DFT results

DFT-r2SCAN predicts that ordered Ge0.2Si0.8 (I41/a) has a theoretical density of 2.98 g/cc, a ΔE vs. competing phases of 4 meV/atom and an atomization energy per atom of 4.51 eV atom⁻¹.
DFT-r2SCAN predicts that BaPbTc2O6 (Pmc21) has a theoretical density of 8.18 g/cc and an atomization energy per atom of 5.39 eV atom⁻¹.
When OsP4 (r (CdP4 type), P21/c) is measured, the density is 6.78 g/cm³ (298 K, X-ray density). DFT-r2SCAN predicts that OsP4 (C2/m) (no spin) has a theoretical density of 6.47 g/cc, an atomization energy per atom of 4.77 eV atom⁻¹ and a DOS(E_F) of 0.02 per eV per atom.
DFT-r2SCAN gives Ruddlesden–Popper K2SrTa2O7 a theoretical density of 6.16 g/cc, a ΔE vs. competing phases of -63 meV/atom and an atomization energy per atom of 6.28 eV atom⁻¹.
DFT-r2SCAN predicts that Na2CdH4 (Pbam) has a theoretical density of 3.03 g/cc, a ΔE vs. competing phases of 82 meV/atom and an atomization energy per atom of 1.88 eV atom⁻¹.
vdW-DF-cx gives ordered SbTe0.5S0.5 (P21/m) a theoretical density of 5.78 g/cc, a ΔE vs. competing phases of 43 meV/atom and a DOS(E_F) of 0.05 per eV per atom.
r2SCAN+rVV10 predicts that ZnCo2S4 (Pmn21) has a theoretical density of 3.88 g/cc, an atomization energy per atom of 3.80 eV atom⁻¹ and a DOS(E_F) of 0.493 per eV per atom.
DFT-PBE gives PbHfO3 (Pna21) a theoretical density of 9.97 g/cc, a ΔE vs. competing phases of 14 meV/atom and an atomization energy per atom of 6.25 eV atom⁻¹.
DFT-r2SCAN predicts that Cs2KMg3P3 (P-62m) has a theoretical density of 2.79 g/cc, a ΔE vs. competing phases of 178 meV/atom and an atomization energy per atom of 2.56 eV atom⁻¹.
DFT-r2SCAN predicts that NaCu3Nb4O12 (Im-3) has a theoretical density of 5.88 g/cc, an atomization energy per atom of 5.89 eV atom⁻¹ and a DOS(E_F) of 0.07 per eV per atom.
DFT-PBE gives LiSrSb (Pnma) a theoretical density of 4.33 g/cc, a ΔE vs. competing phases of -80 meV/atom and an atomization energy per atom of 2.94 eV atom⁻¹.
r2SCAN+rVV10 predicts that Tl2Bi2S (P-3m1) has a theoretical density of 8.49 g/cc, a ΔE vs. competing phases of 38 meV/atom, an atomization energy per atom of 2.79 eV atom⁻¹ and a DOS(E_F) of 0.07 per eV per atom.